{"formula": "a-SiO2 slab with 4.1 surface OH per nm²", "case": "tricarbonyl(trimethylenemethane)ruthenium adsorbed on a full inhibitor layer of butylphosphonic acid (bound by BuPO3H2 + OH* → PC4H10O3* + H2O; 3.4 per nm²), slab cell with a surface area of 1.45 nm²", "xc": "transition-state theory on HSE06-D3(BJ)//r2SCAN+rVV10", "remark": "not checked against measurements; one patch of a glass that a learned potential made; the slab has a lower form; with estimated vibrations", "activation energy for molecular desorption from the Arrhenius equation at 250 °C [eV]": 0.53, "decadic logarithm of the molecular desorption rate constant in s⁻¹ at 150 °C": 11.2, "decadic logarithm of the molecular desorption rate constant in s⁻¹ at 250 °C": 12.5}